First-principles data

Task: estimate the r2SCAN meta-GGA result for the (10-1) surface plane of Y2PdAu in P21/m (outermost layer Au, subsurface Y).
Answer: surface energy 1.22 J/m2

Q: What does r2SCAN meta-GGA give for the (111) surface of Mg2Al4Si5O18 in Cccm (ending in half a plane of O over O and Mg)?
A: The surface energy is 1.57 J/m2.

Q: What does r2SCAN meta-GGA give for the (110) surface plane of Zn2GaPN4 in I-4 (outermost layer half a layer of ZnGa, subsurface N)?
A: The surface energy is 2.78 J/m2.

Task: estimate the r²SCAN+rVV10 result for the (110) surface plane of La3InTe6 in Cmc21 (outermost layer Te, subsurface La, Te, Te, La, Te, In and LaTe).
Answer: surface energy 0.51 J/m2